zinc-blende GaP, pair made of a gallium monovacancy and a silicon substitutional on gallium, charge +1, spin 3/2, about Cs symmetry, nucleus: P with 4 Ga at 2.36 to 2.37 Å, 3.79 Å from the atom with the most spin | DD-PBE0 on HSE06 geometries (remark: the ground state is unsure; the isotropic part lacks core polarization) | A_iso(³¹P) 11.4 MHz | b(³¹P) (A∥ = a + 2b) 6.65 MHz